DFT results

1. uncovered (0001) face of ruthenium, surface Ru atom (bonded to H and 9 Ru, and to Si of the adsorbate; 0.1 Å above the adsorbate-free surface's top heavy atom) beside reacted SiH2 (split into SiH (on Ru) and H (on Ru)), adsorbed at an areal density of 0.99/nm²: r2SCAN ΔSCF on r2SCAN+rVV10 geometries (remark: its lab check passed, but had no case like this; other products may be lower) Ru 3d5/2 core-level binding energy relative to E_F (calibrated against one experimental peak) 279.65 eV, XPS chemical shift of Ru 3d5/2 from the substrate component -0.34 eV, Ru 3d5/2 CLS in the initial-state approximation, relative to the substrate peak -0.34 eV, final-state contribution to the Ru 3d5/2 core-level shift relative to the substrate peak 0.00 eV